Simulation summary

Ag$_5$AuTi$_4$ (space group No. 38) by r2SCAN -> average distance from Ag to its 10 nearest neighbors 2.854 Å
Hf2Ag7Au (space group Amm2) by r2SCAN -> average distance from Ag to its 10 nearest neighbors 2.898 Å